## Al2SiTe in I-42d
r²SCAN results
powder d_eff: 51.0 pm/V
maximum second-order NLO coefficient d for co-polarized fundamental and SH waves: 69.6 pm/V
Miller coefficient: 0.078 pm/V

## Ba3Zr2S7 in I4/mmm
r2SCAN + SOC results
remark: The undoped crystal's own electrons and holes change the coefficient by 10 μV/K or more up to 10¹⁸ per cm³ at 600 K and up to 10¹⁹ at 900 K, and the second set's often at heavier doping and lower temperature too. Those values, of which some even have their sign reversed, hang on the gap, and on giving electrons and holes the same relaxation time. r2SCAN usually makes a gap too narrow. HSE06 gives these bands a gap of 1.24 eV
a-axis Seebeck coefficient αa (undoped, T = 600 K): -604 uV/K
a-axis Seebeck coefficient αa (undoped, T = 900 K): -412 uV/K
undoped c-axis Seebeck coefficient at 600 K: 897 uV/K
undoped c-axis Seebeck coefficient at 900 K: 675 uV/K